A Si vacancy (charge -3; spin moment 1 μB; 3.8 Å into the 4H-SiC from the interface at the C face (000-1) of 4H-SiC; nearest its centre are C at 2.0 Å, C at 2.1 Å and C at 2.1 Å) in a stack of 4H-SiC/SiO2 heterostructure formed on the polar faces was studied in PBEsol on HSE06 geometries (remark: atoms' shifts narrowly missed their lab check; one small model of the interface), where its initial-state Si 2p core-electron binding energy shift (ΔCEBE) induced by the defect on one atom lying 3.0 Å from its centre, the highest in value of 3 classes at that radius equals -1.42 eV, its defect-induced initial-state Si 2p binding-energy shift for one atom 3.1 Å from the defect center (3rd highest value among 3 site types at that distance) equals -1.50 eV, its defect-induced Si 2p XPS binding energy shift in the initial-state approximation for an atom located 3.1 Å from the center of the defect, ranked 2nd of the 3 types there in descending order of value equals -1.36 eV, its initial-state Si 2p binding-energy shift caused by the defect (mean over 2 atoms 3.1 Å from the defect's centre, the highest in value of 3 sorts there) equals -1.27 eV, its defect-induced Si 2p core-level binding-energy shift without final-state effects, for an individual atom 3.2 Å from the defect centre equals -1.67 eV and its defect-induced C 1s core-level binding-energy shift without final-state effects, for an individual atom 3.6 Å from the defect centre equals -1.18 eV.